Calculated properties

| Compound | Space group | Case | Theory | Shortest Cl-Ni distance [Å] | Shortest Cl-Si distance [Å] | Distance of Cl from the nearest ideal Si site [Å] |
|---|---|---|---|---|---|---|
| Ni₂Si (dinickel silicide) | Pnma | Clᵢ, most favorable position, Cl surrounded by 4 Ni and 2 Si atoms | DFT (r2SCAN) | 2.14 | 2.21 | 1.60 |